[ωB97M-V/SMD//B3LYP-D4] the aqueous cleavage of the Sn-O bond of Sn(CH3)2(OH)-OSn(OH)2CH3 (a cluster model of a tin-oxo resist) by H2O2 (keeping its O-O bond), 3 further explicit waters, etchant at 1 mol/L, a path on which the metal first binds the new group (remark: this method missed its lab check; no saddle was found, so a constrained structure stands in for it; includes the metal's uptake of water; the metal may hold too few waters; forms with a further bridge, which can be much lower, were left out): free energy of the second transition state (Sn–O bond breaking) relative to the isolated reactants at 25 °C = 10.0 kJ mol⁻¹
[ωB97M-V/C-PCM//B3LYP-D4] water attack on cluster-modeled InP (In(OH)₂(H₂O)-PH₂) with In-P bond rupture in aqueous solution, microsolvated by 2 additional waters, hydrolysis in pure water (remark: this method missed its lab check; includes the metal's uptake of water; the metal may hold too few waters): free energy of the second transition state (In–P bond breaking) relative to the isolated reactants at 25 °C = 25.6 kJ mol⁻¹, ΔG(separated reactants → product complex) at 25 °C = 22.7 kJ mol⁻¹
[PBE0-D3(BJ)/SMD//B3LYP-D4] water attack on cluster-modeled SiCN (SiF₃-N(CH₃)₂) with Si-N bond rupture in aqueous solution, +3 explicit H2O, pure H2O, associative (remark: this method missed its lab check; in ωB97M-V/SMD it lies below a neighboring minimum, so is no barrier from that side; a structure keeps a stray imaginary mode): ΔG(separated reactants → TS2) at 25 °C (H transfer) = 26.3 kJ mol⁻¹
[PBE0-D3(BJ)/SMD//B3LYP-D4] aqueous cleavage of the Si-N bond of Si(OH)₂F-NHSiH₃ (a cluster model of silicon nitride) by the HO₂⁻ anion with its O-O bond intact, associative pathway, 3 additional explicit waters, etchant concentration 1 mol/L (remark: this method missed its lab check; in ωB97M-V/SMD it lies below a neighboring minimum, so is no barrier from that side): ΔG(separated reactants → TS2) at 25 °C (H transfer) = 3.9 kJ mol⁻¹
[PBE0-D3(BJ)/SMD//B3LYP-D4] the aqueous cleavage of the Si-N bond of SiF3-NHCH3 (a cluster model of SiCN) by OH⁻, 3 further explicit waters, etchant at 1 mol/L, associative path (remark: this method missed its lab check; in ωB97M-V/SMD it lies below a neighboring minimum, so is no barrier from that side): ΔG(separated reactants → TS2) at 25 °C with 2 H transfers in TS2 = 9.3 kJ mol⁻¹
[ωB97M-V/SMD//B3LYP-D4] the aqueous cleavage of the Si-N bond of Si(NH2)3-NH2 (a cluster model of silicon nitride) by OH⁻, 1 further explicit water, etchant at 1 mol/L, associative path (remark: this method missed its lab check; in ωB97M-V/SMD it lies below a neighboring minimum, so is no barrier from that side; with so few waters the separated reactants lie too high, so the etchant seems too reactive): ΔG(separated reactants → TS2) at 25 °C (H transfer) = 33.4 kJ mol⁻¹
[LC-ωPBE-D3(BJ)/SMD//B3LYP-D4] water attack on cluster-modeled AlAs (Al(OH)₂(H₂O)-AsH₂) with Al-As bond rupture in aqueous solution, microsolvated by 3 additional waters, hydrolysis in pure water (remark: this method missed its lab check; in ωB97M-V/SMD it lies below a neighboring minimum, so is no barrier from that side; includes the metal's uptake of water; the metal may hold too few waters): ΔG(separated reactants → TS2) at 25 °C (H transfer) = 7.0 kJ mol⁻¹
[r2SCAN-D4/SMD//B3LYP-D4] Sn-N bond-breaking reaction in wet etching of an oxidized tin nitride surface (modeled as the cluster Sn(OH)₃-NHSn(OH)₃) by aqueous HF₂⁻, 3 extra explicit H2O, [etchant] = 1 M, incoming ligand coordinates to the metal first (remark: this method missed its lab check; includes the metal's uptake of water; the metal may hold too few waters; forms with a further bridge, which can be much lower, were left out): free energy of the Sn–F bond-forming/H-transfer transition state TS2 at 25 °C relative to the reactants at infinite separation = -118.2 kJ mol⁻¹, Gibbs free energy change at 25 °C from the separated reactants to the second intermediate, with the bond intact and a new non-water ligand on the metal center = -177.8 kJ mol⁻¹, free energy at 25 °C of the third activated complex (cleavage of the Sn-N bond) with the separated reactants taken as zero = -102.5 kJ mol⁻¹
[LC-ωPBE-D3(BJ)/SMD//B3LYP-D4] wet-etch step in which HCl in water breaks the Sn-O bond of the SnO cluster model Sn(OH)-OSnOH, with 3 extra waters treated explicitly, 1 mol L⁻¹ preassembled etchant, metal first coordinates the incoming group (remark: this method missed its lab check; no saddle was found, so a constrained structure stands in for it; includes the metal's uptake of water; the metal may hold too few waters; forms with a further bridge, which can be much lower, were left out): free energy of the second transition state (Sn–O bond breaking) relative to the isolated reactants at 25 °C = -107.9 kJ mol⁻¹
[r2SCAN-D4/SMD//B3LYP-D4] Sn–O bond-breaking reaction of H₃PO₄ with the Sn(CH₃)₂(OH)-OSn(OH)₂CH₃ cluster (Sn-oxo photoresist model) in water, 3 extra explicit H2O, [etchant] = 1 M, incoming ligand coordinates to the metal first (remark: this method missed its lab check; no saddle was found, so a constrained structure stands in for it; includes the metal's uptake of water; the metal may hold too few waters; forms with a further bridge, which can be much lower, were left out): free energy of the second transition state (Sn–O bond breaking) relative to the isolated reactants at 25 °C = -24.8 kJ mol⁻¹
[r2SCAN-D4/SMD//B3LYP-D4] the aqueous cleavage of the Si-O bond of Si(OSiH3)3-OSiH3 (a cluster model of SiO2) by two HF, 3 further explicit waters, etchant at 1 mol/L, its parts already together, associative path (remark: this method missed its lab check; in ωB97M-V/SMD it lies below a neighboring minimum, so is no barrier from that side): ΔG(separated reactants → TS2) at 25 °C (H transfer) = 49.4 kJ mol⁻¹
[PBE0-D3(BJ)/SMD//B3LYP-D4] aqueous etch step in which H2O cleaves the Ge-Ge bond of Ge(GeH₃)₃-GeH₃ (cluster model of Ge) with assistance from H₃PO₄, 3 additional explicit water molecules, 1 M etchant, direct pathway without adduct formation (remark: this method missed its lab check; in ωB97M-V/SMD it lies below a neighboring minimum, so is no barrier from that side): ΔG(separated reactants → TS2) at 25 °C (H transfer) = 156.6 kJ mol⁻¹